Compound	Space group	Case	Functional	E_strained − E_unstrained [meV/atom]	Mean in-plane stress σ_∥ (positive = tensile) [GPa]
TaNbVN3	Pm	-2.4% biaxial strain in the (100) plane	MACE-MPA-0 (machine-learned potential)	23.69	-15.88